MACE-MPA-0 (machine-learned potential) predicts that RbNa2TeH (space group P4/mmm) has an isotropic shear modulus μ (Hill approximation) of 11.85 GPa, a VRH Young's modulus of 30.53 GPa, an elastic stiffness constant C11 of 41.50 GPa, an elastic stiffness constant C12 of 30.11 GPa, an elastic stiffness constant C13 of 6.33 GPa and an elastic stiffness constant C33 of 49.43 GPa. HISS predicts that La3As2S (space group Immm) has a lowest ω_opt(Γ) (< 0 if imaginary) of 97.70 cm^-1. DFT-PBEsol gives ordered Sr0.75Ca0.25O2 (space group P2) a volume of 14.1 Å3/atom. DFT-r2SCAN gives Li3AgBr4 (space group I-42m) (remark: doubtful) a directional harmonic mean hole mass ⟨1/m_h*⟩⁻¹ of 1.457 m_0.